{"compound": "HfO₂:(Y,V) in the polar Pca2₁ phase, on 9.38% and 9.38% of cation sites respectively", "system": "zero stress, one Hf₂₆Y₃V₃O₆₄ SQS supercell, best unconstrained minimum-energy path found for switching 32 f.u.", "method": "HSE06 on r²SCAN+rVV10 geometries", "remark": "not checked against measurements; the path passes a structure below both polar states", "switching barrier [meV per formula unit]": 17.9}
{"compound": "the aqueous cleavage of the Si-Si bond of SiH(OSiH3)(SiH3)-SiH3 (a cluster model of silicon's native oxide) by water (helped by H3PO4)", "system": "3 further explicit waters, etchant at 1 mol/L, associative path", "method": "r²SCAN-D4/SMD//B3LYP-D4", "remark": "this method missed its lab check; the change with temperature is unreliable", "log10 of the Eyring rate per bond in s⁻¹ (80 °C, 1 mol/L of etchant)": -6.7, "log10 of the Eyring rate per bond in s⁻¹ (160 °C, 1 mol/L of etchant)": -5.1}
{"compound": "cubic diamond (C)", "system": "Os substitutional, charge -1, spin 1/2, about C3v symmetry, nucleus: C with 4 C at 1.52 to 1.55 Å, 4.03 Å from the atom with the most spin, mean of 3 alike", "method": "r²SCAN on HSE06 geometries", "net spin on the atom (in its Voronoi cell) [electrons]": 0.013}
{"compound": "In-Ga-Zn oxide (amorphous, 1:3:2 metal atomic ratio)", "system": "O atom (bonded to 1 In and 2 Ga; 3.69 Å from the defect) at an O vacancy holding one H (charge +1; as H on metal; the missing O was bonded to 2 Ga and 1 Zn; nearest metals Ga at 1.8 Å, Zn at 2.0 Å, Ga at 2.8 Å, Zn at 3.3 Å and Ga at 3.5 Å)", "method": "HSE06 on r²SCAN geometries", "remark": "such values missed their lab check; a learned potential made the glass; includes a lasting rearrangement of the glass", "quadrupole coupling C_Q of ¹⁷O [MHz]": 5.36}
{"compound": "GaN", "system": "Ge-vacancy pair (Ge_Ga–V_N), charge +1, spin 1/2, about C3v symmetry, nucleus: N with 4 Ga at 1.94 to 1.95 Å, 4.93 Å from the atom with the most spin, mean of 3 alike", "method": "PBEsol on HSE06 geometries", "isotropic ¹⁴N hyperfine coupling a [MHz]": 14.5, "axial ¹⁴N hyperfine coupling b (A∥ = a + 2b) [MHz]": 1.80, "quadrupole coupling eQVzz/h of ¹⁴N [MHz]": 0.41, "net spin on the atom (in its Voronoi cell) [electrons]": 0.040}
{"compound": "gaseous ZrCl3(OSiMe3)", "system": "name: trichloro(trimethylsiloxo)zirconium", "method": "binary-encounter-Bethe (BEB) theory on G0W0 levels//ωB97X-D3(BJ)", "remark": "not checked against measurements", "total electron-impact ionization cross section at 100 eV [Å²]": 27.3, "total electron-impact ionization cross section at 200 eV [Å²]": 21.3, "total electron-impact ionization cross section at 500 eV [Å²]": 12.4, "total electron-impact ionization cross section at 1000 eV [Å²]": 7.46}
{"compound": "amorphous Ga-Zn oxide (Ga:Zn = 1:2)", "system": "O atom (neighbours Ga at 1.82 Å (which has 4 O), Zn at 1.91 Å (5 O), Zn at 1.91 Å (4 O); 3.08 Å from the defect) at an O vacancy holding two H (charge 0; as two H on metals; the missing O was bonded to 1 Ga and 3 Zn; nearest metals Zn at 2.0 Å, Ga at 2.2 Å, Zn at 2.3 Å, Zn at 2.3 Å and Ga at 3.3 Å)", "method": "LAK ΔSCF on r²SCAN geometries", "remark": "not checked against measurements; a learned potential made the glass", "core-level O 1s binding-energy shift (relative to its element's mean in the defect-free film) [eV]": -0.24}
{"compound": "In-Ga-Zn oxide (amorphous, 3:1:2 metal atomic ratio)", "system": "Ga atom (bonded to 4 O; 3.76 Å from the defect) at two interstitial H from a split H2 (charge 0; as one H on metal and a hydroxyl; the metals nearest to either H are Zn at 1.6 Å, Zn at 1.9 Å, Ga at 2.3 Å, Zn at 2.5 Å and In at 2.7 Å)", "method": "DFT (r2SCAN)", "remark": "not checked against measurements; a learned potential made the glass; includes a lasting rearrangement of the glass; with the core hole its sign may differ", "initial-state Ga 1s binding-energy shift (relative to its element's mean in the defect-free film) [eV]": -0.03, "initial-state Ga 1s binding-energy shift (relative to the same atom without the defect) [eV]": -0.02}
{"compound": "protonolysis reaction CrO₂Cl₂(g) + H₂O₂(g) → CrO₂(OOH)Cl(g) + HCl(g)", "method": "CCSD(T)//ωB97X-D3(BJ)", "remark": "the same calculation in ωB97M-V missed its lab check on transition metals' reaction enthalpies", "reaction enthalpy at 298 K [kJ/mol]": 5.2}
{"compound": "α-cristobalite SiO2(101) with 4.9 single silanols per nm²", "system": "band of the antisymmetric N-C stretch of CH3 bonded to N (3 modes per cell) at the reacting site after the step Zn-O-H* + Hf(NMe2)4 → Zn-O-Hf(NMe2)3* + HNMe2 (earlier: ZnMe2 binds at O-H and loses Me as CH4, then H2O replaces the grafted group's Me with OH, releasing CH4), 1.6 nm² cell", "method": "r²SCAN+rVV10", "remark": "not checked against measurements; the product may have lower forms", "infrared intensity (per cell, field normal to the surface) [km/mol]": 41}
{"compound": "hexagonal La₂O₃", "system": "Al-vacancy pair (Al_La–V_O), charge -2, spin 1, on the O site with 4 La at a mean 2.39 Å, about C1 symmetry, nucleus: La with 6 O at 2.38 to 2.85 Å, 3.92 Å from the atom with the most spin", "method": "r²SCAN on HSE06 geometries", "remark": "the ground state is unsure; probably depends on the cell's size", "net spin on the atom (in its Voronoi cell) [electrons]": 0.176}
{"compound": "amorphous form of In₂O₃", "system": "In atom (bonded to 6 O; 3.08 Å from the defect) at an O vacancy holding two H (charge 0; as two H on metals; the missing O was bonded to 4 In; nearest metals In at 2.0 Å, In at 2.2 Å, In at 2.3 Å, In at 2.4 Å and In at 3.3 Å)", "method": "DFT (r2SCAN)", "remark": "not checked against measurements; a learned potential made the glass; with the core hole its sign may differ", "initial-state In 1s binding-energy shift (relative to its element's mean in the defect-free film) [eV]": -0.16, "initial-state In 1s binding-energy shift (relative to the same atom without the defect) [eV]": 0.04}
{"compound": "interstitial Fe near the interface of SiO2 on Si(001) (model 2)", "system": "1.5 Å into the Si from interface 1, bonded to 4 O at charge +2, bonded to 6 Si at charge -2, Fermi level at the VBM of Si, against bcc Fe", "method": "DFT (r2SCAN)", "remark": "one site in one model; includes a wider rearrangement of the stack; its rebonding leaves an atom further out short of a bond; the defect moves or rebonds away from this site; not checked against measurements", "formation energy (charge -2) [eV]": 4.64}
{"compound": "amorphous Al₂O₃ on an amorphous InGaZn₄O₇ substrate", "system": "Al atom (bonded to 5 O at 1.80 to 1.98 Å; 2.0 Å from the defect's centre; at the interface) at an O vacancy (charge +2; 0.1 Å into the amorphous Al2O3 from the interface) in a stack", "method": "PBEsol ΔSCF on HSE06 geometries", "remark": "atoms' shifts narrowly missed their lab check; one small model of the interface; includes a wider rearrangement of the stack; the frozen core made Al's shifts 12% off in test molecules", "core-level Al 2p binding-energy shift (relative to the mean line inside the amorphous Al2O3 without the defect) [eV]": 0.88, "initial-state part of the Al 2p shift (relative to the mean line inside the amorphous Al2O3 without the defect) [eV]": 1.22, "final-state (screening) part of the Al 2p shift (relative to the mean line inside the amorphous Al2O3 without the defect) [eV]": -0.34}
{"compound": "bare Al(111) slab", "system": "Ga atom (in C4H10Ga; bonded to 2 C, and to 3 Al of the surface) of reacted GaEt3 (split into C4H10Ga (on Al) and C2H5 (on Al)), adsorbate coverage of 0.91 per nm²", "method": "r²SCAN ΔSCF on r²SCAN+rVV10 geometries", "remark": "its lab check passed, but had no case like this; its calibration, in a metal, may not carry over; other products may be lower", "core-level Ga 2p3/2 binding energy (from the Fermi level, calibrated to one measured line) [eV]": 1116.10}
{"compound": "gaseous AlCl(NEt2)", "system": "name: chloro(diethylamido)aluminium", "method": "binary-encounter-Bethe (BEB) theory on Hartree-Fock orbitals with an ωB97M-V threshold", "remark": "this method missed its lab check", "peak total electron-impact ionization cross section [Å²]": 18.8}
{"compound": "initially bare α-Al2O3(1-102), after adsorbing 4.1 HBr per nm²", "system": "1.22 nm² cell", "method": "HSE06//r²SCAN+rVV10", "shift of the vacuum level from the unmodified surface (against the potential deep in the slab) [eV]": 1.95}
{"compound": "ferroelectric orthorhombic (Pca2_1) Hf₀.₅Zr₀.₅O₂(001) sandwiched between RuAl(110) electrodes under short-circuit conditions", "system": "8 cation planes thick, ordered alloy, CsCl-type RuAl strained to fit the film, abrupt single-domain model, polarization counted from cubic fluorite, with 1/2 O removed and 1/2 F added for each outermost cation at its top interface, polarized away from the top interface", "method": "PBEsol on r²SCAN+rVV10 geometries", "remark": "not checked against measurements", "shift of the top interface's electron barrier from the stoichiometric interface's [eV]": -0.10}
{"compound": "a free-standing (-111) film of 6 cation layers cut from monoclinic (P21/c) Hf0.5Zr0.5O2", "system": "Hf and Zr in alternate planes, 2×1 cell, bare, doped with 2 Y for Hf and 1 O vacancy per 88 Å² cell, dopants in the middle layers", "method": "r²SCAN+rVV10", "remark": "not checked against measurements", "mean effective coordination number of Y": 6.3, "mean bond length of Y [Å]": 2.250, "mean Bader charge of Y [e]": 2.23, "shortest distance from Y to Y [Å]": 3.51, "shortest distance from Y to O vacancy [Å]": 2.03, "mean change in the bond vectors far from the dopants [Å]": 0.02}
{"compound": "bare monoclinic ZrO₂(-111)", "system": "reaction Zr(NMe2)4 → Zr(NMe2)3* + NMe2* (dissociative adsorption), simulation box cross-sectional area: 1.33 nm2", "method": "HSE06-D3(BJ)//r²SCAN+rVV10", "remark": "other bonds change too", "calculated gap of the thin slab with its surface states (with the products adsorbed) [eV]": 3.17}
{"compound": "AlN", "system": "C substitutional on Al, net magnetization 0 μB (q = +1), 1 μB (q = 0)", "method": "HISS + one-dimensional multiphonon theory with HSE06 coupling", "remark": "one vibration describes it poorly; the carrier changes its orbital on the way; from an extrapolated curve; near or past the s-wave limit, so it only shows fast capture; such values missed their lab check badly, and real capture can be far faster", "direct multiphonon capture cross-section at 300 K (electron capture at charge +1) [cm²]": 3.1e-13}
{"compound": "monocation [Co(C₆H₆O₇)(H₂O)₃]⁺ in water solution", "system": "octahedral, singlet, ligand bound by 1 alcohol OH and 2 carboxyl O, protonated at carboxyl O and coordinated alcohol O; ligand, in any protonation state: citrate", "method": "B3LYP-D4/C-PCM with no outer waters", "remark": "a species may have a lower form", "shortest bond length from Co to the ligand's carboxyl O [Å]": 1.864, "longest bond length from Co to the ligand's carboxyl O [Å]": 1.869, "bond length from Co to the ligand's alcohol OH [Å]": 1.894, "shortest bond length from Co to water [Å]": 1.940, "longest bond length from Co to water [Å]": 1.951}
{"compound": "S adsorbed on clean Ru(10-10), coverage 8.7 nm⁻²", "system": "removal of one surface atom as Ru(g), periodic surface cell, 0.92 nm² in area", "method": "r²SCAN+rVV10", "remark": "not checked against measurements; an upper bound; r2SCAN+rVV10's magnetism here may be an artefact", "removal energy (at the easiest site found, with any ligands taken from the surface) [eV]": 8.88}
{"compound": "gaseous Cu(OMe)2", "system": "name: dimethoxocopper", "method": "binary-encounter-Bethe (BEB) theory on G0W0 levels//ωB97X-D3(BJ)", "remark": "not checked against measurements", "peak total electron-impact ionization cross section [Å²]": 13.1, "electron energy at the peak of the ionization cross section [eV]": 94}